amorphous InGaZnO4 (cooled at 270 K/ps), In atom (bonded to 6 O; 3.18 Å from the defect) at interstitial H (charge +1; as a hydroxyl; nearest metals Zn at 2.4 Å, In at 2.6 Å, Ga at 2.6 Å, In at 2.8 Å and In at 2.9 Å); LAK on r2SCAN geometries (remark: such values missed their lab check, which had only other elements; a learned potential made the glass); ¹¹⁵In quadrupolar coupling constant C_Q: 262 MHz